DFT results

We ran HSE06 hybrid DFT on ordered Ga0.125Al0.875P0.25As0.75 (Pm) (remark: doubtful) and found that its electron effective mass is 0.32 m0.
When C6H7N3O3 (P21/c) (+1.6% biaxial strain in the (001) plane) is calculated with HSE06+D3(BJ) (remark: doubtful), the electron effective mass is 4.98 m0.
We ran GFN1-xTB (tight binding) on ZrGeSi4N8 (I-4) and found that its electron effective mass is 4.12 m0.
When ordered Sr0.5Ba0.5HfO3 (P4/mmm) is calculated with r2SCAN meta-GGA, the electron effective mass is 0.48 m0.
When Y5Ga3N8 (C222) is calculated with mBJ (remark: doubtful), the electron effective mass is 0.46 m0.
When Ba2Si3O8 (P21) (+1.5% biaxial strain parallel to (001)) is calculated with r2SCAN meta-GGA, the electron effective mass is 0.47 m0.
When CaAlCl5 (C2/c) (same cell size and shape as CaTiCl5) is calculated with r2SCAN meta-GGA, the electron effective mass is 0.56 m0.
When Cs2NbO3F (I4mm) is calculated with HSE06 hybrid DFT (remark: doubtful), the electron effective mass is 0.46 m0.
We ran r2SCAN meta-GGA on BaPbTeO6 (P312) and found that its electron effective mass is 0.48 m0.
When Pb5S2SeTe2 (I4mm) (at 1 GPa) is calculated with r2SCAN meta-GGA, the electron effective mass is 0.73 m0.
We ran r2SCAN meta-GGA on NaCuMnSe2 (Cm) (+1.6% (001) biaxial strain, out-of-plane dimension fixed) and found that its electron effective mass is 0.20 m0.
We ran DFT-LDA on ordered ScTeCl0.5Br0.5 (Cm) and found that its electron effective mass is 1.42 m0.